Simulation summary

Calculations on the reaction P=O + HCl → P(Cl)-OH of one molecule with one P=O bond in phosphorus-doped oxide (PSG) with 1 P per 8 Si (Si32P4O74 cell) (at a 1.45 Å bond chosen as representative, where the P under attack has four O neighbors at 1.45, 1.55, 1.55 and 1.59 Å and the O of the double bond is bonded to 1 P) with rev-vdW-DF2 on r2SCAN+rVV10 geometries (remark: the same calculation in r2SCAN+rVV10 missed its lab check on reaction energies; the glass is a bond-switching model) yield a ΔE_rxn (vs. free molecule + empty glass, negative = favourable) of 0.99 eV.
With r2SCAN on r2SCAN+rVV10 geometries, we obtain for the reaction Hf-O + HF → Hf-F + H-O of one molecule with one Hf-O bond in glassy La2Hf2O7 (at one 2.3 Å bond picked as typical, with the attacked Hf bonded to 7 O, and the leaving O to 3 Hf and 2 La at angles of 80°, 93°, 99° and 159° to the bond) (remark: the same calculation in r2SCAN+rVV10 missed its lab check on reaction energies; a learned potential made the glass; other bonds change too; the search is unsure in glasses with a metal; the molecule falls apart with no barrier; the attacked bond doesn't fully break) a ΔE_rxn (vs. free molecule + empty glass, negative = favourable) of -0.01 eV.
Calculations on the ligand transfer Cl* + CF3COOH → CF3COO* + HCl, which hands CF3COO to a top Hf atom (originally bonded to 4 O and 3 Cl) on chlorinated monoclinic HfO2(-111) surface at a Cl coverage of 9.2 nm⁻² (A = 1.31 nm² per surface cell) with RPBE//r2SCAN+rVV10 (remark: not checked against measurements; a far lower form of the product probably exists; includes the strain of a crowded layer; the product has a lower form) yield a ΔE_rxn (separated reactants → separated products) of 0.78 eV and a desorption energy of the product molecule of -0.02 eV.
With r2SCAN+rVV10, we obtain for the reaction O-H* + InCl3 → O-InCl2* + HCl (first ligand exchange) on hydroxylated wurtzite-phase ZnO(0001) surface, with 5.6 bridging OH per nm² (lateral cell size 1.08 nm²) (remark: not checked against measurements; the polar slab has an unscreened field) a ΔE_rxn (separated reactants → separated products) of -1.01 eV, a ΔE_rxn from separated reactants to products still adsorbed on the surface of -1.53 eV and a desorption energy of the gaseous byproduct of 0.52 eV.
With optB88-vdW//rev-vdW-DF2, we obtain for the reaction Si3H8* → SiH3SiHSiH3* + H* on Si-terminated TaSi2(10-12) precovered with 6.5 I per nm² (1.53 nm² cell) (remark: not checked against measurements; the surface itself rearranges; an adsorbed state may be short-lived; it may split as it lands; the layer rearranges into a higher form than its reference, and a lower one may exist; an adsorbate has partly split; the search may have missed a lower arrangement of the layer) a reaction energy for separately adsorbed reactants and products of 1.16 eV.
With RPBE//r2SCAN+rVV10, we obtain for the etch step (*Si)(*SiF)2SiF + F(g) → Si-F-Si, with the radical bridging the two atoms whose bond has parted (F• breaking the Si-Si chain bond) on Si(110) with one F bonded to every outermost Si atom (A = 1.25 nm² per surface cell) (remark: not checked against measurements; a structure isn't fully relaxed) a reaction energy referenced to the separated reactants of -2.32 eV.
Calculations on H atom transfer from adsorbed CH3NH2 to the Si-terminated Mo5Si3(110) surface, leaving CH3NH* with RPBE//rev-vdW-DF2 (remark: not checked against measurements) yield a reaction energy for separately adsorbed reactants and products of -0.76 eV.
Calculations on the reaction NiHCl* + H* → NiCl* + H2* on Al-terminated NiAl(100) with rev-vdW-DF2 (remark: this method puts whole depositions too far uphill) yield a reaction energy for separately adsorbed reactants and products of 1.19 eV.
Calculations on the reaction Al-O + H2 → Al-H + H-O of one molecule with one Al-O bond in glassy Al2SiO5 (one typical bond, r = 1.76 Å, θ(Al–O–Al) = 114°/128° to it, nearest neighbors of attacked Al: 4 O, of leaving O: 3 Al) with rev-vdW-DF2 on r2SCAN+rVV10 geometries (remark: the same calculation in r2SCAN+rVV10 missed its lab check on reaction energies; a learned potential made the glass; the search is unsure in glasses with a metal; the attacked bond doesn't fully break) yield a ΔE_rxn (vs. free molecule + empty glass, negative = favourable) of 2.04 eV.
With rev-vdW-DF2, we obtain for the reaction NiI* → Ni* + I* on Ni/Si-terminated NiSi(010) (axes b < a < c) (remark: this method puts whole depositions too far uphill) a reaction energy for separately adsorbed reactants and products of 0.17 eV.
Calculations on the ligand transfer F* + BCl3 → Cl* + BFCl2, which hands Cl to a top La atom (originally bonded to 9 F; already with 1 Cl in place of as many F) on LaF3(0001) (A = 1.33 nm² per surface cell) with RPBE//r2SCAN+rVV10 (remark: not checked against measurements; other bonds change too) yield a ΔE (most strongly bound state found → separated products) of 0.13 eV.
Calculations on the reaction O-H* + InMe3 → O-InMe2* + CH4 (first ligand exchange) on hydroxylated rutile SnO2(110), with 4.7 terminal OH and 4.7 bridging OH per nm² (1.29 nm² cell) with rev-vdW-DF2//r2SCAN+rVV10 (remark: not checked against measurements; other bonds change too; sensitive to the slab's thickness) yield a ΔE_rxn from the separated reactants to the separated products of -1.93 eV, a reaction energy to the adsorbed product state, referenced to the separated reactants, before desorption of -2.08 eV and a desorption energy E_des (gaseous product) of 0.15 eV.